crystal & space group & system & method & result \\
\hline
monoclinic Ga₆PN₅ & Cm, #8 & - & GGA-PBEsol & CBM effective mass 0.19 m0 \\
β-Ga₂Se₃ & Cc, #9 & neutral V_Ga (site 1 of 2), in the selenium-rich limit, using a cell of 30 atoms & SevenNet-l3i5 (machine-learned potential) & formation energy 1.20 eV \\